Task: estimate the HSE06 + spin-orbit coupling result for the In<sub>0.25</sub>Al<sub>0.5</sub>Ga<sub>0.25</sub>N/Al<sub>x</sub>Ga<sub>1−x</sub>N (x = 0.6875) heterojunction on a (0001) GaN substrate.
Answer: electron barrier from the first layer into the second 1.010 eV, calculated first layer's gap 2.932 eV and calculated second layer's gap 4.447 eV